r²SCAN predicts that Cu1 Sn1 Th1 (Imm2, No. 44) has an E_f of -0.50 eV per atom. r²SCAN predicts that B4 N4 Te3 (P2, No. 3) has an E_f of -0.97 eV per atom.